Computed values

PBEsol+D3 run on rock-salt magnesium selenide in Fm-3m, ε_[111] = -3%, uniaxial finished: energy difference ΔE with respect to the unstrained lattice = 6.433 meV atom⁻¹, longitudinal stress in uniaxial tension (+) or compression (−) = -3.319 GPa
PET-OMat-S (machine-learned potential) run on B1 lead telluride, ε_[110] = +1.5%, uniaxial finished: energy difference ΔE with respect to the unstrained lattice = 0.829 meV atom⁻¹, longitudinal stress in uniaxial tension (+) or compression (−) = 0.492 GPa
PET-OMAD-S (machine-learned potential) run on B4VZr2 in Immm, ε_biax = -1.2% in the (001) plane finished: energy difference ΔE with respect to the unstrained lattice = 3.538 meV atom⁻¹, average in-plane stress (σxx + σyy)/2 (tensile > 0) = -4.484 GPa
DFT-r2SCAN run on orthorhombic MgSiN2 in Pna21, -0.8% biaxial strain in the (001) plane finished: energy difference ΔE with respect to the unstrained lattice = 1.823 meV atom⁻¹, average in-plane stress (σxx + σyy)/2 (tensile > 0) = -3.491 GPa
DFT (LDA) run on alpha-lead(II) oxide, ε_[100] = -0.8%, uniaxial finished: energy difference ΔE with respect to the unstrained lattice = 0.046 meV atom⁻¹, longitudinal stress in uniaxial tension (+) or compression (−) = -0.088 GPa
DFT-r2SCAN run on CuBS2 in I-42d, +0.75% biaxial strain in the (100) plane finished: energy difference ΔE with respect to the unstrained lattice = 0.926 meV atom⁻¹, average in-plane stress (σxx + σyy)/2 (tensile > 0) = 1.399 GPa
mBEEF run on HfO3Sn in R3m, ε_biax = -4.5% in the (0001) plane finished: energy difference ΔE with respect to the unstrained lattice = 59.62 meV atom⁻¹, average in-plane stress (σxx + σyy)/2 (tensile > 0) = -15.01 GPa
optB88-vdW run on W2Se3Te in P3m1, -3% biaxial strain in the (0001) plane finished: energy difference ΔE with respect to the unstrained lattice = 26.94 meV atom⁻¹, average in-plane stress (σxx + σyy)/2 (tensile > 0) = -6.623 GPa
SOGGA run on Hf2ZrS6 in Cm, +2% uniaxial strain along [100], other dimensions held finished: energy difference ΔE with respect to the unstrained lattice = 3.264 meV atom⁻¹, longitudinal stress in uniaxial tension (+) or compression (−) = 2.524 GPa
BEEF-vdW run on Br2S2Zr in C2/m, (001) in-plane biaxial strain of +2%, no out-of-plane cell relaxation finished: energy difference ΔE with respect to the unstrained lattice = 4.908 meV atom⁻¹, average in-plane stress (σxx + σyy)/2 (tensile > 0) = 1.398 GPa
DFT-r2SCAN run on C6Si4TaTi in P3m1, ε_biax = -1.2% in the (10-10) plane finished: energy difference ΔE with respect to the unstrained lattice = 4.829 meV atom⁻¹, average in-plane stress (σxx + σyy)/2 (tensile > 0) = -5.786 GPa
MACE-MPA-0 (machine-learned potential) run on AlGa5P4Sb2 in Pmm2, ε_biax = +0.75% in the (001) plane finished: energy difference ΔE with respect to the unstrained lattice = 0.781 meV atom⁻¹, average in-plane stress (σxx + σyy)/2 (tensile > 0) = 0.708 GPa